Simulation summary

Within HISS, a Si dangling bond (backed by one Ge, one O and one Si) with As in place of the Si near the interface of HfO2/SiO2 on Si0.5Ge0.5(001) strained to Si (0.6 Å into the Si0.5Ge0.5 from interface 1, its upper (001) face against SiO2) (remark: one site in one model; not checked against measurements) is found to have a passivation reaction energy (negative if exothermic) exchanging atoms with grey As and Si (Fermi level at mid-gap of Si0.5Ge0.5) of -0.05 eV.